Calculated properties

We ran transition-state theory on ωB97M-V//r2SCAN+rVV10 with a CCSD(T) cluster correction on the etch step (*Si)2(*SiH)SiH + H2(g) → (*Si)2SiH2 + *SiH2 (H2 breaking the Si-Si dimer bond) on (2×1) Si(100) with H on every dimer atom, one each (1.18 nm² supercell) (remark: r2SCAN+rVV10 missed its lab check on barriers) and found that its log10 r (r in s⁻¹ per free site) from the gas phase at 1 Torr, 25 °C is -41.8, its log10 r (r in s⁻¹ per free site) from the gas phase at 1 Torr, 250 °C is -21.8 and its log10 r (r in s⁻¹ per free site) from the gas phase at 1 Torr, 600 °C is -11.2.